Calculated properties

Task: estimate the rev-vdW-DF2 result for the band of the umbrella of CH3 bonded to C (one mode per cell) at the reacting site after the step O-H* + O-Si(nPr)Cl2* → (O)2Si(nPr)Cl* + HCl (earlier: Si(nPr)Cl3 binds at O-H and loses Cl as HCl) on amorphous SiO2 with 4.1 OH per nm² (1.5 nm² cell) (remark: not checked against measurements; one small patch, and a learned potential made the glass; the product may have lower forms).
Answer: IR intensity per cell from the dynamic dipole normal to the surface 1.2 km/mol